Simulation summary

- ordered Sc0.5In0.5N (C2/m), C-for-N substitution (next to 2 In and 4 Sc), 1 in 16: r2SCAN+D3(BJ)-ATM max. atomic spin moment ms 0.344 Bohr magnetons
- CrMn2O6 (Cmce), freestanding sheet, 2 layers: PBE+D3(BJ) max. atomic spin moment ms 2.808 Bohr magnetons
- GeCrTe3, freestanding sheet: RPBE max. atomic spin moment ms 3.527 Bohr magnetons
- anticotunnite Na2S, Cd-for-Na substitution (3-fold site), 1 in 16: revPBE max. atomic spin moment ms 0.202 Bohr magnetons